copper zinc silicon selenide (I4̄2m, tetragonal) by r2SCAN+rVV10 => BTE-calculated LTC along the a axis at 300 K using r2SCAN 6.19 W/m·K, lattice thermal conductivity along the b axis at 300 K (BTE, r2SCAN) 6.19 W/m·K, κL,c(300 K) from DFT (r2SCAN) + phonon BTE 5.61 W/m·K, thermal-conductivity-weighted median phonon mean free path at 300 K from r2SCAN BTE calculations 173.3 nm, isotope-pure κph at T = 300 K, averaged over directions (BTE, r2SCAN) 6.07 W/m·K, relative weight of four-phonon processes in the scattering of heat-conducting phonons at 300 K (r2SCAN Boltzmann transport) 14.9 %
LaRuSi (P4/nmm, tetragonal) by DFT (PBEsol) => electrical resistivity due to phonon scattering at 300 K along the least resistive direction 34.05 uOhm cm, electrical resistivity anisotropy ratio (max/min) 1.43, electron-phonon resistivity at 77 K in the Ziman approximation 7.78 uOhm cm, temperature coefficient of resistivity (TCR) due to electron-phonon scattering at 300 K 0.358 % per K, Drude transport lifetime τtr at T = 300 K 8.9 fs, PBEsol plasma energy 3.58 eV
BaGd₂S₄ (Pnma, orthorhombic) by r2SCAN meta-GGA => mass density 5.21 g/cm³, energy above the lowest-energy combination of other phases -65 meV per atom, E_coh per atom 5.56 eV/atom [measured: density = 5.19 g/cm³ (CaFe2O4 type, X-ray density)]
bismuth oxytelluride (I4/mmm, tetragonal), (001) surface by r2SCAN meta-GGA => surface energy 0.44 J/m2
ordered Sr₀.₂₅Ca₀.₇₅O (Cmmm, orthorhombic), (100) surface by r2SCAN meta-GGA => surface energy 0.71 J/m2
CdIn5O8 (F-43m) by r2SCAN meta-GGA => E_form -1.69 eV/atom
Ag₂CdSiSeS₃ (Cm, monoclinic) by r2SCAN+rVV10 (remark: without LO-TO splitting) => highest Γ-point phonon frequency 507 1/cm
Sc₂HgN (Cmcm, orthorhombic) by the Boltzmann equation for a metal (on r2SCAN's electron-phonon coupling, with PBEsol's spin-orbit correction) => electron MFP at 300 K (r²SCAN, incl. SOC correction if any) 4.9 nm, phonon-limited electrical resistivity at 300 K (r2SCAN, including any spin-orbit correction) 52.67 uOhm cm, r2SCAN square-wire resistivity ρ (w = 8 nm, T = 300 K, any SOC correction included) 29.3 uOhm cm, r2SCAN Drude scattering time τ of electrons at 300 K, including any SOC correction 13.7 fs, electrical resistivity anisotropy ratio (max/min) 10.39, electrical resistivity due to phonon scattering at 300 K along the least resistive direction 23.44 uOhm cm
Nb₈Ru (I4/mmm, tetragonal), (301) surface by r2SCAN meta-GGA => surface energy 2.39 J/m2
K2HfO3 (P63/mcm) by r2SCAN meta-GGA => shear modulus of elasticity 43 GPa, Young's modulus of elasticity 112 GPa
BaZrN₂ (P4/nmm, tetragonal), start: r²SCAN, carriers: electrons by G0W0@r2SCAN => me* (G0W0, lightest direction) 0.22 m_e, assured electron density-of-states effective mass (G0W0) 0.59 m_e, electron Fermi-surface complexity factor from one-shot GW 2.8, assured n-type complexity factor calculated with G0W0 2.3
Ba₂YPaO₆ (Fm3̄m, cubic) by r2SCAN meta-GGA => magnetization M 0.00 μ_B/atom
Ac2MnO5 (Pnma) by r2SCAN meta-GGA => largest site-resolved magnetic moment 2.41 Bohr magnetons, magnetization 0.00 T, energy of the lowest non-ferromagnetic order relative to the ferromagnetic state -12 meV per magnetic atom
Cu₂CdSiS₄ (Pmn2₁, orthorhombic) by AMSET without the carriers' screening of phonons (r2SCAN's bands fitted to HSE06's, with spin-orbit coupling) => electron mobility at 600 K (AMSET) 75 cm² V⁻¹ s⁻¹, maximum n-type power factor at 600 K (AMSET) 4.8 μW/(cm K²), thermoelectric power from AMSET for 10¹⁹ electrons/cm³ at 600 K -216 uV/K, ZT at optimal n-type doping (T = 600 K, assumed κL) 0.24, AMSET electron mobility along the second-best axis at 600 K 76 cm² V⁻¹ s⁻¹, intrinsic electron–polar-phonon scattering rate at 600 K 82.0 per ps
RbCuMnS₂ (I4̄m2, tetragonal) by r2SCAN meta-GGA => bulk modulus K 38 GPa
Ag₂InBS₄ (I4̄, tetragonal) by HSE06 with independent particles, at long wavelengths => long-wavelength birefringence in the independent-particle approximation with HSE06 bands 0.026, n(0) (HSE06, IPA) 2.44